C at the Σ13 (510)[001] symmetric tilt grain boundary in bcc W, most stable site, one solute atom per 0.77 nm² by DFT (r2SCAN) -> distance between the carbon solute and its closest tungsten neighbor 2.26 Å, net Bader charge of the C solute -1.58 e, V_Voronoi of the C solute 11.0 Å³